First-principles data

intermetallic Mn7Pd9 [I4/mmm], T = 600 K by r²SCAN -> third- to second-order force ratio F3/F2 in percent at classical thermal displacements 25, four-phonon scattering as a percentage of all scattering of heat-carrying phonons 13